First-principles data

Compound	Space group	System	Method	Remark	Result
tetragonal Co5FeGa4	P4/mmm	-	r²SCAN+DMFT at 600 K with a fixed double counting	-	relative change in resistivity for a tenfold reduction in the assumed scattering rate 41 %; thermoelectric power factor S²σ of the paramagnetic phase at 600 K from DMFT 3.4 μW/(cm K²); electronic thermal conductivity κe in the paramagnetic state at 600 K from DMFT 15.2 W/m·K
ZnGa2GeN4	I-42m	-	a model fitted to full electron-phonon transport (PBEsol, on bands fitted to HSE06's)	-	maximum n-type power factor (direction-averaged, from a model fitted to full matrix elements) 16 μW/(cm K²)
hexagonal AlNiTh	P-62m	-	r²SCAN, for the best-conducting or the mean polarisation	above a zero of ε1 at 0.66 eV that is too damped to count	lowest plasmon energy (best-conducting or mean polarization) 14.74 eV
TiGeO4	I41/amd	-	HSE06	-	frequency of the highest optical mode at Γ calculated with the HSE06 hybrid functional, neglecting LO–TO splitting 957 cm⁻¹; Raman scattering efficiency of the strongest peak above 50 cm⁻¹ (HSE06) 652.7 10⁻⁹ per cm and steradian; total Raman dS/dΩ (HSE06, non-LO modes with ω > 50 cm⁻¹) 2177.6 10⁻⁹ per cm and steradian; area of the most intense Raman band as a percentage of the total spectral area (HSE06) 30 %
LaGaTe2	Pmc21	-	HSE06	-	density 6.13 g cm⁻³; signed distance to the hull of all other phases (positive above) 61 meV atom⁻¹
tetragonal ordered Mg0.5Cd0.25Zn0.25Se	I-42m	temperature: 300, mass of: Mg, mass: 89.0	Boltzmann equation in r²SCAN+rVV10, with Mg's mass set to 89	-	average lattice thermal conductivity at room temperature (BTE, r2SCAN) with the atomic mass of one element changed 7.46 W/m·K; r2SCAN Boltzmann-transport lattice thermal conductivity κl along the best-conducting direction at room temperature after mass substitution on one element 7.58 W/m·K; smallest principal component of the lattice thermal conductivity tensor at room temperature from the Boltzmann transport equation with r²SCAN and a modified mass for one element 7.21 W/m·K; r2SCAN-BTE phonon thermal conductivity anisotropy factor (highest/lowest direction) at room temperature after changing the atomic mass of one element 1.05; direction-averaged κL at room temperature without isotope scattering (r2SCAN phonon BTE, modified atomic mass for one element) 7.66 W/m·K; mean phonon Γ/ω at room temperature (r2SCAN BTE, atomic mass of one species altered) 1.42 %
rhombohedral As8Te3	R-3m	-	HSE06	-	calculated band gap 0.00 eV
orthorhombic Al10LuOs2	Cmcm	-	G0W0 from r²SCAN	-	τe at 2 eV (G₀W₀) 13.3 fs; inelastic mean free path (IMFP) of 2 eV electrons from G₀W₀ 4.3 nm; inelastic mean free path (IMFP) of 5 eV electrons from G₀W₀ 0.9 nm; hot-hole lifetime at 2 eV (G0W0) 9.3 fs; inelastic mean free path (IMFP) of 2 eV holes from G₀W₀ 2.74 nm